With r2SCAN on HSE06 geometries, we obtain for Tc at the Sn position in tetragonal rutile O2Sn (charge +2, spin 1/2, about D2h symmetry, nucleus: Sn with 6 O at 2.04 to 2.14 Å, 3.21 Å from the atom with the most spin, mean of 2 alike) (remark: the isotropic part lacks core polarization) an a_iso(¹¹⁹Sn) of -805 MHz and an anisotropic ¹¹⁹Sn hyperfine coupling constant b (A∥ = a + 2b) of -20.3 MHz.